DFT results

DFT-HSE06 gives PbZrSi₂O₈ (C2/m) a calculated band gap of 3.05 eV.
DFT-r2SCAN predicts that YPt₃Ge (P4mm) has a calculated band gap of 0.00 eV.